Cr2TiV2O10 (P21/c), element: Cr / PBEsol+U+V (U and V by linear response) / PBEsol+U+V max. site moment 2.48 μB
delafossite CuCoO2 (R-3m), element: Co / PBEsol+U+V (U and V by linear response) / PBEsol+U+V max. site moment 0.00 μB